Simulation summary

Ag5CuSn2 [Pmm2] by PBEsol => E_f -0.02 eV/atom
ordered In0.5Ga0.5S [P-3m1] by PBE+D3 => harmonic average of the effective mass of holes over crystal directions 0.362 mₑ
chalcopyrite magnesium silicon arsenide by r2SCAN (remark: doubtful: it includes the strain energy of another functional's geometry) => E_f -0.42 eV/atom
Fe2MoNi2 [C2/m] by PET-OMat-S (machine-learned potential) => mean atomic volume 12.0 Å^3/atom
iron platinum (FePt) [R-3m], (11-20) surface plane, slab thickness = 5.4 Å by PBEsol => mean distance to the closest neighbouring atom 2.532 Å, film thickness measured between the outermost atomic centers 3.902 Å, shortest nearest-neighbor distance 2.496 Å
TaNb3PN3 [Pm] by r2SCAN => a-axis length 5.299 Å, b-axis length 3.052 Å, lattice constant c 5.993 Å
CdHgZnS3 (11-20) [P3m1], slab thickness = 8.0 Å by PBE => IP 5.87 eV
Ta3Mo2CrN6 [P3m1], O_N (site 6 of 6), O doping level: 5.56% by PBEsol => mean density of states in a window of roughly ±0.4 eV centred on EF 0.464 states/eV per atom